We ran r²SCAN+rVV10 on Y₈CAs₃Te₄ (R3̄m, #166) and found that its average net Bader charge per Y atom is 1.75 e, its average net Bader charge per C atom is -2.40 e, its average net Bader charge per As atom is -1.97 e and its average net Bader charge per Te atom is -1.41 e.
We ran r²SCAN+rVV10 on SrCaS₂ (P4/mmm, #123) and found that its average net Bader charge per Sr atom is 1.50 e, its average net Bader charge per Ca atom is 1.54 e and its average net Bader charge per S atom is -1.52 e.
We ran r2SCAN meta-GGA on Ca(NH₂)₂ (P2₁/c, #14) and found that its average net Bader charge per Ca atom is 1.57 e, its average net Bader charge per N atom is -1.39 e and its average net Bader charge per H atom is 0.30 e.
When LaAlSn2 (P4/mmm) is calculated with r2SCAN meta-GGA, the average net Bader charge per La atom is 1.25 e, the average net Bader charge per Al atom is -0.08 e and the average net Bader charge per Sn atom is -0.59 e.